First-principles data

compound, symmetry, system, theory, change in volume when sheared to 1.4% strain [%], change in volume when sheared to 3.5% strain [%], change in volume when sheared to 7% strain [%], change in volume when sheared to 10.5% strain [%]
ruthenium, P6₃/mmc, "under (101̄1)[1̄21̄0] shear, all other stress components relaxed", r²SCAN, 0.0, 0.1, 0.3, 0.7